{"compound": "tetragonal Sc4AgCu", "space_group": "No. 123", "system": "(110) face, 6.9 Å slab", "method": "r2SCAN meta-GGA", "remark": "doubtful", "electronic DOS in a window of about ±0.2 eV centered on the Fermi energy [states/eV per atom]": 1.105, "largest single-site spin moment (m_max) [μ_B]": 0.279}
{"compound": "tetragonal Fe8Al", "space_group": "No. 139", "system": "neutral H in an interstitial position, aluminum-rich, 27 atoms/cell", "method": "MACE-MPA-0 (machine-learned potential)", "defect formation energy [eV]": 0.26}
{"compound": "hexagonal Ti4InN2S", "space_group": "No. 187", "system": "Cd at the In position, 1 out of 4", "method": "r2SCAN+D3(BJ)-ATM", "electronic DOS in a window of about ±0.4 eV centered on the Fermi energy [states/eV per atom]": 0.464}
{"compound": "trigonal Y3GeTe2", "space_group": "No. 164", "system": "neutral H in an interstitial position, 24-atom supercell", "method": "HSE06 hybrid DFT", "electronic DOS in a window of about ±0.4 eV centered on the Fermi energy [states/eV per atom]": 0.265}
{"compound": "A15 Nb3Sn", "system": "Ge at the Sn position, 1 out of 8", "method": "r2SCAN meta-GGA", "ΔE_sub [eV]": -0.43}
{"compound": "monoclinic AlInGa10P8As4", "space_group": "No. 8", "method": "HSE06 hybrid DFT", "calculated band gap [eV]": 1.99}
{"compound": "rock-salt InAs", "space_group": "No. 225", "system": "Ti at the In position, 1 out of 16", "method": "DFT (PBEsol)", "remark": "doubtful", "electronic DOS in a window of about ±0.4 eV centered on the Fermi energy [states/eV per atom]": 0.480}
{"compound": "VWGe4", "space_group": "P4/mmm", "method": "rev-vdW-DF2", "electronic DOS in a window of about ±0.2 eV centered on the Fermi energy [states/eV per atom]": 0.377}
{"compound": "rhombohedral Ge3Si6C", "space_group": "No. 160", "system": "(11-20) face, 3.7 Å slab", "method": "DFT (PBEsol)", "E_surf [J/m^2]": 0.79}
{"compound": "trigonal HgZn2S3", "space_group": "No. 156", "system": "(11-20) face, 9.7 Å slab", "method": "r2SCAN meta-GGA", "E_surf [J/m^2]": 0.36}
{"compound": "tetragonal TaVO5", "space_group": "No. 85", "system": "(100) face, 3.4 Å slab", "method": "DFT (PBEsol)", "average nearest-neighbor distance ⟨d_NN⟩ [angstrom]": 1.738, "film thickness (nucleus to nucleus) [angstrom]": 2.490, "separation of the closest pair of atoms [angstrom]": 1.617}
{"compound": "A15 V3Ge", "space_group": "No. 223", "system": "Rh at the Ge position, 1 out of 8", "method": "r2SCAN+SOC", "electronic DOS in a window of about ±0.4 eV centered on the Fermi energy [states/eV per atom]": 1.054}